First-principles data

transition state of the gas-phase ligand exchange Cu(P(CH3)3)(acac) + BH3 → CuH(P(CH3)3) + BH2OC(CH3)(CHC(CH3)(O)), singlet path; acac: acetylacetonate by ωB97X-D3(BJ) => B-O distance (forming bond) 1.36 Å, B-O Mayer bond order (forming bond) 1.34